First-principles data

DFT-PBE run on Si2CO6 [C2], neutral H interstitial, 36-atom cell, from the pure elements (remark: doubtful: it includes the strain energy of another functional's geometry) finished: ΔE_f = 1.8 eV